First-principles data

interstitial Be in amorphous Ti37Al27C36, relaxed from the largest voids, site-averaged by r2SCAN (remark: a learned potential made the glass) → magnetic moment of Be (at rest) 0 μB, distance from Be to its nearest atom (at rest) 1.87 Å
trigonal Al3Ni2 (space group P-3m1), vacancy-assisted beryllium migration, Ni-site substitutional–vacancy pair, vacancy also on the Ni site by r2SCAN → magnetic moment of Be (in the lowest state) 0 μB, relaxation volume (in the lowest state) -1.8 Å³, shortest Be-Al distance (in the lowest state) 2.38 Å, shortest Be-Ni distance (in the lowest state) 2.60 Å
Be at an Mo site in a-Mo2C, average over sites by r2SCAN (remark: a learned potential made the glass) → magnetic moment of Be 0 μB, distance from Be to its nearest atom 1.93 Å